First-principles data

With GGA-PBEsol, we obtain for orthorhombic NiCu2O4 in Imma (remark: doubtful: the cell and its end members may not have kept one structure) an alloy formation enthalpy from the Fd-3m parent compounds Ni3O4 and Cu3O4 of -72.89 meV atom⁻¹.